| crystal | symmetry | theory | theoretical minimum vertical gap between the valence and conduction bands [eV] | theoretical SOC-corrected band gap [eV] |
|---|---|---|---|---|
| K4Nb2Si8O23 | P-1 | hybrid DFT (HSE06) | 5.74 | 5.74 |
| MgCdS2 | C2/m | hybrid DFT (HSE06) | 3.06 | 3.06 |